Computed values

monoclinic HfO2 (space group P21/c), Al on Hf's site next to interstitial Cu, charge +1, spin 1/2, about C1 symmetry, nucleus: O with 1 Cu at 1.95 Å and 3 Hf at 2.14 to 2.23 Å, 1.95 Å from the atom with the most spin
functional: r2SCAN on HSE06 geometries
eQV_zz/h at the ¹⁷O nucleus: -3.37 MHz
spin density integrated over the atom's Voronoi cell: 0.097 electrons

monoclinic ZrO2 (space group P21/c), platinum substitutional on zirconium, charge +2, spin 1, about C1 symmetry, nucleus: O with 1 Pt at 1.96 Å and 2 Zr at 2.36 to 2.42 Å, with the most spin
functional: r2SCAN on HSE06 geometries
remark: a lower, rearranged state exists
eQV_zz/h at the ¹⁷O nucleus: 9.77 MHz
spin density integrated over the atom's Voronoi cell: 0.592 electrons